{"compound": "BaCa(O2)2", "space_group": "P-1", "system": "(001) surface, ending in half a plane of O over CaO2, from the bulk band edges", "method": "r2SCAN", "conduction band minimum below the vacuum level [eV]": 1.41}
{"compound": "AgP15", "space_group": "P-1", "system": "(1-11) surface, ending in 3 P over 3 P and 3 P", "method": "r2SCAN+rVV10", "Δz of surface P (positive away from the slab center) [Å]": -0.04}